vdW-DF2 gives NbCl5 on the bare rhodium (111) surface (adsorbed without dissociation, 1.01/nm²) (remark: at best metastable, as a reacted form is lower in r2SCAN+rVV10) a d_min(Nb_ads-Rh_surf) of 2.50 Å.